Calculated properties

## N2H4 adsorbed on bare rutile TiO2(110), coverage 0.87 per nm², intact
r²SCAN+rVV10 results
remark: depends on the slab's thickness
adsorption energy (negative if bound): -1.98 eV

## gas-phase dissociation CuH(dmap)⁻ → CuH⁻ + dmap, dmap: 1-dimethylamino-2-propoxo
ωB97M-V//ωB97X-D3(BJ) results
remark: not checked against measurements
dissociation energy at 0 K: 4.07 eV